First-principles data

crystal & symmetry & method & result \\
\hline
Ta-Ni-Pt compound TaNi7Pt4 & P-1 & r2SCAN & mean atomic volume 13 Å3/atom \\
Tl3BiSc2Te6 & C2/m & r2SCAN+rVV10 & computed lowest direct bandgap 0.82 eV; computed SOC-corrected band gap 0.00 eV \\
ZnSe2O5 & C2/c & r2SCAN & elastic tensor component C44 27.2 GPa; elastic tensor component C55 16.8 GPa; elastic tensor component C66 29.5 GPa; elastic tensor component C15 -2.7 GPa; elastic tensor component C25 -4.3 GPa; elastic tensor component C35 -0.1 GPa \\
NaOH·4H2O & C2 & r2SCAN+rVV10 & ΔE(VB1–VB2) 0.02 eV \\
KGdZnTe3 (potassium gadolinium zinc telluride) & Cmcm & r2SCAN+rVV10 & VB1–VB2 splitting in the spin channel of the VBM 0.02 eV \\
CaLa2ZrO6 & R-3 & r2SCAN & K/μ 1.80; speed of sound (longitudinal) 5.65 km/s; transverse elastic wave velocity v_t 3.19 km/s; average speed of sound 3.55 km/s; Debye temperature θ_D 429 K; minimum lattice thermal conductivity 1.1 W/m·K \\
C2H9FeNO7P2 & P-1 & r2SCAN+U+rVV10 & elastic tensor component C45 -1.7 GPa; elastic tensor component C46 -2.4 GPa; elastic tensor component C56 -5.2 GPa \\
Zr-Fe-Rh-Zn compound ZrFeRh4Zn2 & P4/mmm & r2SCAN & n(Zr 4d) per atom summed over filled states 3.0; occupied Zr 4d band centre relative to E_F -3.00 eV; n(Fe 3d) per atom summed over filled states 6.4; occupied Fe 3d band centre relative to E_F -3.67 eV; n(Rh 4d) per atom summed over filled states 8.5; occupied Rh 4d band centre relative to E_F -2.53 eV \\
Pd2SnGe (palladium tin germanide) & P21/m & r2SCAN & hyperbolic bandwidth 0.00 eV; average interband contribution to Im(ε) in the 800–2500 nm range 32 \\
Sr-Pd-Au compound Sr4PdAu2 & Cm & r2SCAN & N(E_F) with SOC 0.55 per eV per atom \\
Hf-Nb-In compound Hf3NbIn2 & Cmmm & r2SCAN & N(E_F) with SOC 0.69 per eV per atom \\
AuScSnS3 (gold scandium tin sulfide) & Pnma & r2SCAN & nearest-neighbour bond length d(Au–S) 2.30 Å; nearest-neighbour bond length d(Sc–S) 2.58 Å; nearest-neighbour bond length d(Sn–S) 2.65 Å \\
Ce2Ti2SiO9 & C2/m & r2SCAN+U & electric field gradient V_zz at Si -2.62 ×10²¹ V/m²; η of the EFG at Si 0.12 \\
Zr4NS5 & C2/m & r2SCAN & nearest-neighbour bond length d(Zr–N) 2.30 Å; nearest-neighbour bond length d(Zr–S) 2.51 Å \\
Mo3Mn8Si8 & Pnma & r2SCAN & mean atomic volume 13 Å3/atom \\
La2Ge3Si & Pmm2 & r2SCAN & C_abs/V of a small sphere in water (400–700 nm) 16 μm²/μm³; C_abs/V of a small sphere in water (700–1350 nm) 5.5 μm²/μm³ \\